- nickel monosilicide in Pnma, #62, interstitial Br (Br_i) diffusion, in its stable configuration Br displaces Si and occupies its site, along [010], where diffusion is fastest, HBr and H2 partial pressures of 1 bar each, dilute limit assumed, compound formation neglected: r2SCAN+rVV10 + harmonic transition-state theory on rescaled r2SCAN geometries and vibrations (remark: not checked against measurements; the small cell strains the interstitial, raising its energy; the small cell strains the saddle, raising its energy; one saddle of the network is mostly a move of host atoms, with an assumed prefactor; reaching this path from the most stable site may cost more) log₁₀ of the permeability Φ (atoms m⁻¹ s⁻¹) at 100 °C -90.4, log₁₀ of the permeability Φ (atoms m⁻¹ s⁻¹) at 400 °C -42.7, log₁₀ of the permeability Φ (atoms m⁻¹ s⁻¹) at 800 °C -20.5
- rutile SnO2 in P42/mnm, Al on Sn's site next to Nb on Sn's site, in its lowest form at each charge: HSEsol (remark: not checked against measurements) lowest principal value of the force dipole tensor at defect charge q = 0 (positive when it dilates the crystal) -19.0 eV, intermediate eigenvalue of the elastic dipole tensor in charge state 0 (positive for lattice expansion) -14.1 eV, largest eigenvalue of the defect force-dipole tensor at charge 0 (positive when the defect expands the lattice) -9.7 eV
- AlN(10-10) with 1 ML of NH2 on Al and 1 ML of H on N (1 ML = one per top-layer atom of that element), surface N atom (bonded to 2 H and Al, and to Mg of the adsorbate; donating an H bond to N; level with the adsorbate-free surface's top heavy atom) beside the adsorbed product of the step N-H* + MgCp2 → N-Mg(C5H5)* + CpH, surface coverage 1.08 nm⁻²: HSE06 ΔSCF on r2SCAN+rVV10 geometries (remark: its lab check passed, but had no case like this; the product may have lower forms) BE(N 1s) relative to E_vac of the surface prior to adsorption (single-line experimental calibration) 402.45 eV, N 1s core-level shift with respect to the substrate line 1.51 eV
- chlorine interstitial (Cl_i) in amorphous Ga-Zn oxide with Ga:Zn = 5:1, averaged over sites: r2SCAN + transition-state theory (remark: a learned potential made the glass; not checked against measurements; a lower hop is often missed; one hop doesn't show how mobile it is) decimal logarithm of the per-second rate for Cl hopping to another site over the lowest barrier, charge -1, at 100 °C -2.9, decimal logarithm of the per-second rate for Cl hopping to another site over the lowest barrier, charge -1, at 250 °C 1.8, decimal logarithm of the per-second rate for Cl hopping to another site over the lowest barrier, charge -1, at 400 °C 4.4
- the reaction H2* → 2 H* on Si-terminated PtSi(011) (axes b < a < c) precovered with 15.8 Si per nm², 1.58 nm² cell: harmonic transition-state theory on optB88-vdW//rev-vdW-DF2 (remark: the same calculation in rev-vdW-DF2 missed its lab check on clean surfaces' barriers; the search may have missed a lower arrangement of the layer) 200 °C forward rate constant, log10(k/s⁻¹) 2.6, 300 °C forward rate constant, log10(k/s⁻¹) 3.7, 400 °C forward rate constant, log10(k/s⁻¹) 4.5, log10 of the reactive sticking coefficient at 300 °C -7.1
- amorphous In-Ga oxide (In:Ga = 3:1), O atom (neighbours In at 2.17 Å (which has 5 O), In at 2.19 Å (5 O), In at 2.26 Å (4 O), In at 2.32 Å (5 O); 2.41 Å from the defect) at an O vacancy (charge 0; the missing O was bonded to 3 In; nearest metals In at 1.6 Å, In at 1.8 Å, In at 2.3 Å, Ga at 3.6 Å and In at 3.8 Å), 1 eV broadening, energy scale calibrated to ZnO's measured peak: r2SCAN with a full core hole (remark: such values missed their lab check; a learned potential made the glass) oxygen K-edge XAS onset (0.25 Mb cross-section threshold) 531.14 eV, intensity-weighted mean energy of the O K-edge absorption (528–548 eV) 537.88 eV, E_peak (O K-edge XAS, peak 1 of 5) 532.7 eV, position of the 2nd of 5 oxygen K-edge absorption peaks 535.4 eV, O K-edge absorption peak energy (3rd of 5 peaks) 538.8 eV, O K-edge NEXAFS peak position (4th of 5) 543.6 eV
- single Au adatom at a triangular-microfacet step edge (B step) on the (111) face of Rh: RPBE (remark: the same calculation in r2SCAN+rVV10 missed its lab check on metal adatoms) adsorption energy at the step foot, relative to the free atom (negative = bound) -2.853 eV
- fluorite calcium fluoride, F interstitial neighboring O incorporated on the F sublattice (F_i–O_F), trigonal C_3v center, charge q = 0: RPBE at r2SCAN's lattice (remark: the ground state's spin is unsure; the defect has a further local mode, which wasn't calculated) bond length r(O–F) in the defect centre 1.494 Å